compound, symmetry, system, functional, remark, result
RbScGeCl6, "P312, #149", -1.5% (10-10) biaxial strain, GGA-PBEsol, without LO-TO splitting, ω_max(Γ) 306 cm-1
SrLaAg2Sn2, "P-3m1, #164", -, r2SCAN+SOC, -, formation enthalpy -0.63 eV per atom